First-principles data

At the r2SCAN meta-GGA level, RuSnLiO$_4$ (Imma) shows a Ru-site V$_{zz}$ of -13.5 ×10²¹ V/m², a quadrupole asymmetry parameter for ruthenium of 0.97, an absolute value of eQV_zz/h at the ruthenium nucleus of 150 MHz and a highest NQR transition frequency for Ru of 40.0 MHz. According to r2SCAN meta-GGA, NbSiSb (P4/nmm) has a Sb 5p electron count per atom (filled states) of 3.2 and an antimony 5p band centre (filled states only, Fermi level at zero) of -3.80 eV. According to r²SCAN+U, CrNb2O6 (P42/mnm) has an ab-plane hole mass of 1.2 m_e. According to r2SCAN meta-GGA, Ir$_2$Rh$_3$Y$_2$B$_4$ (Fmmm) has a bare intraband plasma frequency ħω_p of 3.01 eV, a smallest principal Drude plasma energy ħω_p of 2.37 eV, a lowest plasmon excitation energy of 14.07 eV, a percentage of solar radiation absorbed by an opaque slab of 48 %, a daylight transmittance of a 10 nm film of 24 % and a hyperbolic bandwidth of 0.00 eV. According to r2SCAN meta-GGA, FeYLa$_2$Ca (P4/mmm) has a ρλ product along the least favorable axis of 42.4 ×10⁻¹⁶ Ω m². At the r2SCAN meta-GGA level, AlScGe (Pnma) shows a 400–700 nm absorption cross section per volume of a sphere in water in the small-particle limit of 12 μm²/μm³ and a 700–1350 nm absorption cross section per volume of a sphere in water in the small-particle limit of 4.7 μm²/μm³. According to r²SCAN+rVV10, Sn$_3$SrS$_4$ (Pm) has a bulk elastic modulus of 42 GPa. According to r2SCAN meta-GGA, PtRhB (Pmn2$_1$) has an electronic density of states at the Fermi level N(E$_F$) of 0.33 per eV per atom. At the r²SCAN+rVV10 level, SrCuBi (P63/mmc) shows a Fermi-level DOS projected onto Sr 4d orbitals (per eV per Sr atom) of 0.022, a Fermi-level DOS projected onto Cu 3d orbitals (per eV per Cu atom) of 0.002, a Fermi-level DOS projected onto Bi 6s orbitals (per eV per Bi atom) of 0.001 and a Fermi-level DOS projected onto Bi 6p orbitals (per eV per Bi atom) of 0.005. At the r2SCAN meta-GGA level, CuTa$_2$ (I4/mmm) shows a Fermi-level DOS projected onto Ta 5d orbitals (per eV per Ta atom) of 0.82 and a Fermi-level DOS projected onto Cu 3d orbitals (per eV per Cu atom) of 0.11. At the r²SCAN+rVV10 level, Bi$_2$Cs$_8$Te (Immm) shows a mean Cs Bader volume of 42.8 Å3, a mean Bi Bader volume of 71.8 Å3 and a mean Te Bader volume of 66.4 Å3. At the r2SCAN meta-GGA level, Au$_{10}$BaSb (Pmmm) shows an average interband ε₂ between 800 and 2500 nm of 39. According to r2SCAN meta-GGA, AlGa$_2$Ni$_9$ (P4/mmm) has a Ni 3d electron count per atom (filled states) of 8.8, a nickel 3d band centre (filled states only, Fermi level at zero) of -2.01 eV, a Ga 4s electron count per atom (filled states) of 1.3, a gallium 4s band centre (filled states only, Fermi level at zero) of -7.42 eV, a Ga 4p electron count per atom (filled states) of 2.5 and a gallium 4p band centre (filled states only, Fermi level at zero) of -4.38 eV. At the r2SCAN meta-GGA level, C14 Laves phase Co$_2$Ta shows a mean Ta Bader volume of 14.5 Å3 and a mean Co Bader volume of 12.0 Å3. According to HSE06 hybrid DFT, CoCeRb$_2$O$_4$ (I$\bar{4}$) has a highest Co on-site moment magnitude within atom-centered spheres of 2.50 μ_B. At the r²SCAN+rVV10 shifted to the HSE06 gap level, CdGdRbSe$_3$ (Cmcm) shows a lowest photon energy with direct absorption coefficient α$_{dir}$ ≥ 1 μm⁻¹ of 3.07 eV, a theoretical E$_{onset}$ − E$_g$ of 0.07 eV, a lowest photon energy with direct absorption coefficient α$_{dir}$ ≥ 10 μm⁻¹ of 3.35 eV, a direct optical absorption coefficient α at λ = 589 nm of 0.00 per μm and a η$_{max}$ of an ideal 0.5 μm thick solar cell (direct transitions only) of 3.9 %. At the r²SCAN shifted to the HSE06 gap level, La$_2$H$_4$Se (R$\bar{3}$m) shows a lowest photon energy with direct absorption coefficient α$_{dir}$ ≥ 1 μm⁻¹ of 3.28 eV, a theoretical E$_{onset}$ − E$_g$ of 0.41 eV, a lowest photon energy with direct absorption coefficient α$_{dir}$ ≥ 10 μm⁻¹ of 3.80 eV, a direct optical absorption coefficient α at λ = 589 nm of 0.00 per μm and a η$_{max}$ of an ideal 0.5 μm thick solar cell (direct transitions only) of 2.7 %. According to r2SCAN meta-GGA, Ga$_{21}$Ni$_{10}$Ho$_4$ (C2/m) has a Drude plasma frequency of 3.66 eV, a square root of the mean-square Fermi velocity of 5.26 ×10⁵ m/s, a bulk resistivity × electron mean free path of 20.5 ×10⁻¹⁶ Ω m², an ω$_p$,min of 1.78 eV, an ω$_p$,max of 5.56 eV and a ρ × λ (best axis) of 9.32 ×10⁻¹⁶ Ω m². According to r²SCAN+rVV10, C$_{12}$H$_{11}$NO$_2$S (P$\bar{1}$) has a single-crystal elastic constant C45 of 0.0 GPa, a single-crystal elastic constant C46 of 1.5 GPa and a single-crystal elastic constant C56 of -1.5 GPa. According to r2SCAN meta-GGA, PdFe$_2$Sc$_8$ (C2/m) has a theoretical density of 4.18 g/cc. At the r2SCAN meta-GGA level, Ga$_2$In$_2$IrSr (Pmma) shows a reflectivity (450 nm) of 59 %, a reflectivity (550 nm) of 60 %, a reflectivity (633 nm) of 56 % and a reflectivity (650 nm) of 56 %. According to r2SCAN meta-GGA, Al$_3$Rh$_2$Nb (P4/mmm) has a reflectivity (450 nm) of 49 %, a reflectivity (550 nm) of 52 %, a reflectivity (633 nm) of 54 % and a reflectivity (650 nm) of 55 %. At the r²SCAN+rVV10 level, Bi$_2$RuLa$_4$ (I4/mmm) shows a Drude plasma frequency of 2.92 eV, a square root of the mean-square Fermi velocity of 3.82 ×10⁵ m/s, a bulk resistivity × electron mean free path of 24.3 ×10⁻¹⁶ Ω m², an ω$_p$,min of 2.42 eV, an ω$_p$,max of 3.13 eV and a ρ × λ (best axis) of 20.8 ×10⁻¹⁶ Ω m². At the r2SCAN meta-GGA level, MnCoIrSi (F-43m) shows a NN Co–Si separation of 2.52 angstrom, a NN Mn–Co separation of 2.52 angstrom and a NN Mn–Ir separation of 2.52 angstrom. At the r2SCAN meta-GGA level, Sc5AgGa2 (I4/mcm) shows a mean Bader charge on scandium atoms of 1.35 e, a mean Bader charge on silver atoms of -2.67 e and a mean Bader charge on gallium atoms of -2.05 e. At the r²SCAN+rVV10 level, C$_{12}$H$_{18}$Br$_2$ (P2$_1$/c) shows a ΔE$_f$ of -0.07 eV/atom. According to r2SCAN meta-GGA, Al$_5$RuY (P4/mmm) has a Fermi-level DOS projected onto Y 4d orbitals (per eV per Y atom) of 0.43, a Fermi-level DOS projected onto Ru 4d orbitals (per eV per Ru atom) of 0.52 and a Fermi-level DOS projected onto Al 3p orbitals (per eV per Al atom) of 0.22. At the r²SCAN+rVV10 level, Mg$_3$AcP$_3$ (R$\bar{3}$) shows a theoretical direct band gap of 2.02 eV and a theoretical band gap in the presence of spin-orbit coupling of 1.68 eV. According to r2SCAN meta-GGA, NbTiLaO$_6$ (P$\bar{3}$1c) has an O-site V$_{zz}$ of -0.99 ×10²¹ V/m², a quadrupole asymmetry parameter for oxygen of 0.88, an absolute value of eQV_zz/h at the oxygen nucleus of 0.611 MHz and a highest NQR transition frequency for O of 0.165 MHz. At the r2SCAN meta-GGA level, ZnMoZr$_6$ (I4/mmm) shows a reflectivity (450 nm) of 54 %, a reflectivity (550 nm) of 58 %, a reflectivity (633 nm) of 61 % and a reflectivity (650 nm) of 62 %. At the r2SCAN meta-GGA level, MoCrBiNaO$_8$ (I$\bar{4}$) shows a Mo 4d electron count per atom (filled states) of 3.4, an occupied Mo 4d band center relative to the valence band maximum of -3.87 eV, an O 2p electron count per atom (filled states) of 4.8 and an occupied O 2p band center relative to the valence band maximum of -2.33 eV. At the r2SCAN meta-GGA level, Al$_3$Ga$_4$InLa$_2$ (P$\bar{4}$m2) shows a ΔE$_f$ of -0.48 eV/atom.